First-principles data

Zn₄La₂C₂AsP (space group P4mm, #99); MACE-MPA-0 (machine-learned potential); energy of mixing from Zn2LaCP and Zn2LaCAs in the P4mm structure: 0.535 meV/atom